First-principles data

Calculations on SnU<sub>2</sub>Rb<sub>2</sub>Te<sub>6</sub> (space group C2/m) with r2SCAN+rVV10 yield a magnetic moment per atom of 0.00 μ_B/atom.

Calculations on Sr3CaMn2Ti2O12 (space group Cmm2) with r2SCAN+U yield a magnetic moment per atom of 0.15 μ_B/atom.

Calculations on PdPuP (space group P6<sub>3</sub>/mmc) with r2SCAN yield a magnetic moment per atom of 0.00 μ_B/atom.

Calculations on PdAs<sub>2</sub>F<sub>12</sub> (space group P-1) with r2SCAN+rVV10 yield a magnetic moment per atom of 0.00 μ_B/atom.

With r2SCAN, we obtain for IrCrSc<sub>2</sub>O<sub>8</sub> (space group Cmmm) a magnetic moment per atom of 0.00 μ_B/atom.

With r2SCAN+rVV10, we obtain for CuAl2Br8 (space group C2/m) a magnetic moment per atom of 0.00 μ_B/atom.

Calculations on CuSrAtO<sub>6</sub> (space group P312) with r2SCAN yield a magnetic moment per atom of 0.00 μ_B/atom.

With r2SCAN, we obtain for IrAg<sub>2</sub>F<sub>6</sub> (space group P4<sub>2</sub>/mnm) a magnetic moment per atom of 0.00 μ_B/atom.

With r2SCAN, we obtain for Rh2VSi (space group I4/mmm) a magnetic moment per atom of 0.00 μ_B/atom.

With r2SCAN+rVV10, we obtain for Cu(NH<sub>3</sub>)<sub>2</sub>CO<sub>3</sub> (space group P2<sub>1</sub>/c) a magnetic moment per atom of 0.00 μ_B/atom.

With r2SCAN, we obtain for AlZn<sub>2</sub>Fe (space group I4/mmm) a magnetic moment per atom of 0.00 μ_B/atom.

With r2SCAN, we obtain for CuPt<sub>2</sub>Fe (space group P4/mmm) a magnetic moment per atom of 0.00 μ_B/atom.